Crystal & Symmetry & Theory & Result \\
\hline
Pt$_{6}$Fe$_{7}$ & R-3m, no. 166 & DFT-r2SCAN & resistivity–mean free path product along the worst axis 21.1 ×10⁻¹⁶ Ω m²; charge-current spin polarization P$_{j}$ 58 % \\
AuCuZrMg & F-43m, no. 216 & DFT-r2SCAN & enthalpy of formation -0.4 eV per atom \\
AlOF & Pmmn, no. 59 & r2SCAN+rVV10 & enthalpy of formation -3.5 eV per atom \\
PdInTiTe3 & P21/m & r2SCAN+rVV10 & interband ε$_{2}$ at 0.5 eV 23; interband ε$_{2}$ at 0.75 eV 14; interband ε$_{2}$ at 1 eV 14; interband ε$_{2}$ at 1.25 eV 17; interband ε$_{2}$ at 1.5 eV 18; interband ε$_{2}$ at 2 eV 19 \\
Ni$_{4}$ZrHf$_{2}$As$_{4}$ & Pm, no. 6 & DFT-r2SCAN & mean Bader atomic volume of hafnium 13.5 Å3; mean Bader atomic volume of zirconium 13.5 Å3; mean Bader atomic volume of nickel 13.0 Å3; mean Bader atomic volume of arsenic 20.6 Å3 \\
V$_{3}$C$_{2}$ & P2$_{1}$/m, no. 11 & DFT-r2SCAN & CIE 1976 lightness 79; a* value -1; b* coordinate in CIELAB colour space 7; CIELAB chroma C* 7 \\
C12H10ClFN2O2 & P-1 & r2SCAN+rVV10 & V$_{zz}$(Cl) 35.2 ×10²¹ V/m²; asymmetry parameter of the electric field gradient at Cl 0.18; abs(C$_{Q}$) for Cl 69.5 MHz; highest nuclear quadrupole resonance frequency of chlorine 34.9 MHz; V$_{zz}$(F) 27.3 ×10²¹ V/m²; asymmetry parameter of the electric field gradient at F 0.17 \\
MgDyCsTe$_{3}$ & Cmcm, no. 63 & r2SCAN+rVV10 & volume per atom 37 Å³ per atom \\
ZrCaAs & I4/mmm, no. 139 & DFT-r2SCAN & interband ε$_{2}$ at 0.5 eV 28; interband ε$_{2}$ at 0.75 eV 23; interband ε$_{2}$ at 1 eV 17; interband ε$_{2}$ at 1.25 eV 8.6; interband ε$_{2}$ at 1.5 eV 7.9; interband ε$_{2}$ at 2 eV 6.7 \\
In$_{4}$AgPt$_{2}$ & R-3m, no. 166 & DFT-r2SCAN & volume per atom 22 Å³ per atom \\
FrAgS & Cmcm & DFT-HSE06 & calculated bandgap 2.7 eV \\
C$_{12}$H$_{12}$N$_{2}$O$_{2}$S & P-1, no. 2 & r2SCAN+rVV10 & VB1–VB2 splitting 0.10 eV \\
Pd$_{5}$Ba$_{2}$P$_{4}$ & Fmmm, no. 69 & DFT-r2SCAN & volume-normalised absorption cross-section of a small spherical particle in water over 400–700 nm 23 μm²/μm³; volume-normalised absorption cross-section of a small spherical particle in water over 700–1350 nm 9.0 μm²/μm³ \\
Ag$_{2}$KCl$_{3}$ & Cmcm, no. 63 & r2SCAN+rVV10 & Ag–Cl nearest-neighbor distance 2.52 angstrom; K–Cl nearest-neighbor distance 2.97 angstrom \\
YLa$_{4}$Sb$_{5}$ & I4/m, no. 87 & r2SCAN+rVV10 & volume per atom 34 Å³ per atom \\
PdPt4InGe & P4/mmm & DFT-r2SCAN & Pd 4d PDOS at E$_{F}$ (states/eV/Pd atom) 0.25; Pt 5d PDOS at E$_{F}$ (states/eV/Pt atom) 0.32; In 5s PDOS at E$_{F}$ (states/eV/In atom) 0.14; In 5p PDOS at E$_{F}$ (states/eV/In atom) 0.13; Ge 4s PDOS at E$_{F}$ (states/eV/Ge atom) 0.032; Ge 4p PDOS at E$_{F}$ (states/eV/Ge atom) 0.27 \\